* Sr2ScNbO6 (Fm-3m): r2SCAN+D3(BJ)-ATM lowest optical phonon at the zone centre (negative if imaginary) -153.6 cm⁻¹, mean electronic relative permittivity 4.486, long-wavelength refractive index (mean over directions) 2.118, birefringence (extraordinary less ordinary index) 0.000
* MgInAlTe4 (I-4), +2% axial strain along [100] at fixed cross-section: r²SCAN lowest optical phonon at the zone centre (negative if imaginary) 56.04 cm⁻¹, mean electronic relative permittivity 6.800, long-wavelength refractive index (mean over directions) 2.608
* Li2LuO6I (R-3), pressurized to 8 GPa: r²SCAN lowest optical phonon at the zone centre (negative if imaginary) 139.4 cm⁻¹, mean electronic relative permittivity 3.511, long-wavelength refractive index (mean over directions) 1.874, birefringence (extraordinary less ordinary index) 0.027
* GaIn4N5 (Imm2): PBEsol lowest optical phonon at the zone centre (negative if imaginary) 75.88 cm⁻¹